Calculated properties

* krausite (KFe(SO4)2·H2O): r²SCAN+U shifted to the HSE06 gap onset of direct absorption at 1 per μm 3.70 eV, theoretical onset above band gap 0.04 eV, onset of direct absorption at 10 per μm 3.99 eV, direct absorption at 589 nm 0.00 per μm, efficiency of an ideal solar cell 0.5 μm thick by direct absorption 0.6 %
* Y3Mg2CrS8 (R-3m): DFT-r2SCAN field gradient Vzz (Cr) 0.72 ×10²¹ V/m², field gradient's asymmetry (Cr) 0.01, quadrupole coupling size (Cr) 2.62 MHz, highest NQR line (Cr) 1.31 MHz
* BaAl2Si2 (I4/mmm): DFT-r2SCAN plasma frequency 2.92 eV, rms Fermi velocity 6.33 ×10⁵ m/s, resistivity times mean free path 38.4 ×10⁻¹⁶ Ω m², lowest plasma frequency 2.76 eV, highest plasma frequency 3.00 eV, resistivity times mean free path along best axis 37.1 ×10⁻¹⁶ Ω m²
* TiTaNbRh (F-43m): DFT-r2SCAN states at Fermi level with spin-orbit coupling 0.98 per eV per atom, cohesive energy with spin-orbit coupling 6.30 eV/atom
* Sc2Cu3 (Fdd2): DFT-r2SCAN states at the Fermi level 0.78 per eV per atom
* PtGaO4 (I41md): DFT-r2SCAN interband ε2 (3 eV) 2.3, interband ε2 (5 eV) 7.9
* Hf3VIn2C2 (P3m1): DFT-r2SCAN log moment slope with log volume 4.01, hydrostatic bulk modulus 131 GPa
* Li2Ba2SbP (P-6m2): r²SCAN+rVV10 shifted to the HSE06 gap refractive index at long wavelengths 2.84, electronic permittivity 8.05, refractive index at 589 nm 3.80, birefringence at long wavelengths 0.175, birefringence at 589 nm 0.280, onset of direct absorption at 1 per μm 1.59 eV
* Tl3Sr2BiO8 (R3m): DFT-r2SCAN theoretical least direct gap 1.83 eV, theoretical band gap with spin-orbit coupling 1.68 eV
* RbAgRuCl6 (C2): r²SCAN+rVV10 field gradient Vzz (Ag) -2.69 ×10²¹ V/m², field gradient's asymmetry (Ag) 0.22, field gradient Vzz (Ru) 16.9 ×10²¹ V/m², field gradient's asymmetry (Ru) 0.86, quadrupole coupling size (Ru) 188 MHz, highest NQR line (Ru) 50.9 MHz
* Ta2Nb10Sn3As (Pmmm): DFT-r2SCAN volume 18.2 Å³/atom
* SrCa2PdN (P4/mmm): DFT-r2SCAN absorption of a small sphere in water (400 to 700 nm) 18 μm²/μm³, absorption of a small sphere in water (700 to 1350 nm) 14 μm²/μm³
* CoIr3 (R-3m): DFT-r2SCAN colour CIELAB (L*) 89, colour CIELAB (a*) 1, colour CIELAB (b*) 3, colour CIELAB (C*) 4
* Sc3Pt4Si4 (Immm): DFT-r2SCAN unscreened plasma energy of free electrons 3.09 eV, least unscreened plasma energy over polarisations 2.27 eV, lowest plasmon 18.56 eV, sunlight absorbed by an opaque piece 53 %, daylight through a 10 nm film 23 %, width of hyperbolic range 0.00 eV
* CaNiCuGa2 (I-4m2): DFT-r2SCAN unscreened plasma energy of free electrons 5.97 eV, least unscreened plasma energy over polarisations 5.60 eV, lowest plasmon 13.51 eV, plasmonic quality −ε1/ε2 at 633 nm 0.26, sunlight absorbed by an opaque piece 32 %, daylight through a 10 nm film 31 %
* Ca2Ag4In3 (P-3m1): DFT-r2SCAN energy of formation -0.28 eV/atom
* Ag4GeO5 (I4): DFT-r2SCAN mean Bader basin volume (Ag) 16.1 Å³, mean Bader basin volume (Ge) 7.3 Å³, mean Bader basin volume (O) 11.6 Å³
* C10H15N3O2 (P2/c): r²SCAN+rVV10 gap slope with pressure -104 meV/GPa, theoretical gap slope with log volume 1.27 eV, theoretical least direct gap slope with log volume 1.27 eV, hydrostatic bulk modulus 12.3 GPa
* La2Ag2O2TeSe (P4mm): DFT-r2SCAN distance to the next valence band 0.00 eV
* C10H12AgN3O6 (P-1): r²SCAN+rVV10 field gradient Vzz (Ag) -22.5 ×10²¹ V/m², field gradient's asymmetry (Ag) 0.29
* TlGeI3 (Pnma): r²SCAN+rVV10 volume 35.9 Å³/atom
* Ti3Co2Zn3 (P-62m): DFT-r2SCAN bulk modulus 135 GPa
* Y4C2PH (Cmcm): DFT-HSE06 theoretical band gap 0.25 eV
* PdUCl6 (C2/m): r²SCAN+rVV10 band centre from the valence band top (filled shells, Cl 3p) -3.29 eV